DFT results

Compound  Space group  Theory  Enthalpy of formation [eV per atom]
Fe3Sn2Pb  P-6m2  DFT-HSE06  0.09